DFT results

r2SCAN+rVV10 predicts that the band of the Si-O stretch of OH bonded to Si (one mode per cell) at the reacting site after the step O-H* + SiPh(OMe)3 → O-SiPh(OMe)2* + MeOH on a-SiO₂ surface at a coverage of 4.1 OH/nm² (1.5 nm² surface cell) (remark: one small patch, and a learned potential made the glass; the product may have lower forms) has a bond length averaged over the stretching bonds of 1.607 Å, a longitudinal interatomic force constant (Cartesian IFC) of the bond of 29.8 eV/Å² and a relative contribution of the named vibration to the band of 72 %.